{"formula": "Ru", "sg": "#225", "case": "interstitial O atom at an intrinsic stacking fault (ISF) on (111)", "xc": "r²SCAN (VASP)", "remark": "not checked against measurements", "minimum segregation energy over the fault sites (E_seg < 0 when bound) [eV]": 0.438, "E_seg at the most stable site near the fault, negative for binding [eV]": 0.171}
{"formula": "Au", "sg": "#225", "case": "Ta substituting for Au at the unstable stacking fault for 1/6[11-2] slip on (111)", "xc": "r2SCAN meta-GGA", "remark": "not checked against measurements", "E_seg at the site nearest the fault plane, negative for binding [eV]": 0.123, "E_seg at the most stable site near the fault, negative for binding [eV]": 0.011, "Δγ per 1% of sites (dilute random solution estimate) [mJ/m²]": 6.8}
{"formula": "RuAl", "sg": "#221", "case": "Mn_Al at the unstable stacking fault (USF) of the [001](110) slip system", "xc": "r2SCAN meta-GGA", "remark": "not checked against measurements; the reference site may not be converged; this method probably overstates the magnetism; the straight path's top, though a path that relaxes sideways is lower", "E_seg at the site nearest the fault plane, negative for binding [eV]": 0.733, "E_seg at the most stable site near the fault, negative for binding [eV]": 0.008}
{"formula": "Ir", "sg": "Fm-3m", "case": "Re on Ir's site at the coherent twin boundary on (111)", "xc": "PBEsol on r²SCAN geometries", "remark": "not checked against measurements; the reference site may not be converged", "E_seg at the site nearest the fault plane, negative for binding [eV]": -0.083}